First-principles data

ordered In0.6Al0.4P0.2Sb0.8 (C2, no. 5), biaxially strained by -1.5% in the (001) plane | r2SCAN50 | calculated electronic band gap 3.26 eV
HfTaNb2Ni4Si8 (I4mm), spins alternating (110) planes | DFT-PBEsol | cell volume per atom 13.7 Å^3/atom
NbPtS4 (P2/m, no. 10) | rVV10 | cell volume per atom 20.3 Å^3/atom
Ca8BiSbTe4Br2 (C222, no. 21) | DFT-PBEsol | ΔH_f -1.52 eV atom⁻¹
Ti2Fe2Rh2InAl (P-4m2) | DFT-PBEsol | elastic constant C33 332.8 GPa | elastic constant C44 111.8 GPa | isotropic Poisson ratio (VRH) 0.280 | polycrystalline longitudinal sound velocity 6.386 km/s | shear sound speed (polycrystalline) 3.529 km/s | θ_D from the mean sound velocity 490.7 K
Y3ScO6 (R-3), at 8 GPa | hybrid DFT (HSE06) | volume strain ε_V -4.546 %
Co4PtNi4 (I4/mmm), +2.4% uniaxial strain along [100] | rMS-RPBEl | density of states within about 0.2 eV of the Fermi energy 0.883 states/eV per atom | DOS spin polarization near E_F -63.49 % | maximum local spin moment 1.919 μ_B
BaNbN2O8 (P-3m1, no. 164) | MACE-MPA-0 (machine-learned potential) | ΔH_f -1.22 eV atom⁻¹
Ce2O2Cl5 (Cmmm, no. 65), biaxially strained by -1.5% in the (010) plane | DFT (r2SCAN) | distance from Cl to its farthest first-shell neighbor 3.501 Å | relative change in the (010) interplanar spacing 0.685 %
C14H18Ag2Cl4P2 (C2/m, no. 12) | SCAN+rVV10 (remark: doubtful: it includes the strain energy of another functional's geometry) | ΔH_f -0.14 eV atom⁻¹
Ca2LaYIn4Si4 (C2/m, no. 12) | MACE-MPA-0 (machine-learned potential) | bulk modulus B 49 GPa
ordered BiSbS0.5Te2.5 (R3m, no. 160), -1% strain applied along the [11-20] axis | PET-OMat-S+D3(BJ) (machine-learned potential) | energy difference ΔE with respect to the unstrained lattice 0.350 meV/atom | longitudinal stress in uniaxial tension (+) or compression (−) -0.371 GPa
EuAg2Si2 (I4/mmm), -0.8% biaxial strain in the (110) plane | DFT-PBEsol | density of states within about 0.2 eV of the Fermi energy 1.353 states/eV per atom | DOS spin polarization near E_F 79.78 % | maximum local spin moment 6.453 μ_B | energy difference ΔE with respect to the unstrained lattice 1.253 meV/atom | ⟨σ_∥⟩ (tension positive) -1.362 GPa
B2 cobalt monosilicide, -0.5% strain applied along the [111] axis | OFR2 | density of states within about 0.2 eV of the Fermi energy 0.786 states/eV per atom | Fermi-surface average of v_F 2.316 10⁵ m/s | DOS spin polarization near E_F -67.22 % | maximum local spin moment 0.693 μ_B | energy difference ΔE with respect to the unstrained lattice 0.261 meV/atom | longitudinal stress in uniaxial tension (+) or compression (−) -1.225 GPa
GeTiO3 (P4mm) | SevenNet-l3i5 (machine-learned potential) | cell volume per atom 13.6 Å^3/atom
Sb4Te3 (R-3m, no. 166), -1.5% strain applied along the [11-20] axis | DFT (r2SCAN) | cell volume per atom 33.3 Å^3/atom